Computed values

Task: estimate the DFT-r2SCAN result for a neutral O vacancy in Ta2Te2O11 (C2/c) (O-rich).
Answer: E_form 2.3 eV

Task: estimate the DFT-r2SCAN result for a neutral missing O atom in rhombohedral Ru8HgTl7O28 (R-3m) (O-rich).
Answer: E_form 0.2 eV

Task: estimate the r2SCAN+U result for a neutral missing O atom in monoclinic Mn8Sb15AsO33 (Pm) (O-rich).
Answer: E_form 0.5 eV

Q: What does r2SCAN+rVV10 give for a neutral missing S atom in rhombohedral InYS2 (R-3m) (S-rich)?
A: The E_form is 4.1 eV.

Q: What does r2SCAN+rVV10 give for a neutral Ba vacancy in Ba2PdH4 (P1) (Ba-rich)?
A: The E_form is 3.3 eV.

Q: What does DFT-r2SCAN give for a neutral missing Fe atom in cubic Pd6Fe2B (Fm-3m) (Fe-rich)?
A: The E_form is 0.7 eV.

Q: What does DFT-r2SCAN give for a neutral missing N atom in tetragonal InCaN (P4/nmm) (N-rich)?
A: The E_form is 0.5 eV.

Task: estimate the r2SCAN+U result for a neutral missing O atom in tetragonal TiFeSr2O6 (P4/mmm) (O-rich).
Answer: E_form 0.6 eV

Task: estimate the DFT-r2SCAN result for a neutral missing Al atom in rhombohedral Al3YC3 (R3m) (Al-rich).
Answer: E_form 4.6 eV

Q: What does r2SCAN+rVV10 give for a neutral Ag vacancy in AgIn3Se5 (C2221) (Ag-rich)?
A: The E_form is 0.9 eV.

Q: What does DFT-r2SCAN give for a neutral O vacancy in Ba2LaCu2TaO9 (P4/mmm) (O-rich)?
A: The E_form is -0.2 eV.

Task: estimate the DFT-r2SCAN result for a neutral missing Zn atom in triclinic K2ZnSbS4H (P-1) (Zn-rich).
Answer: E_form 3.1 eV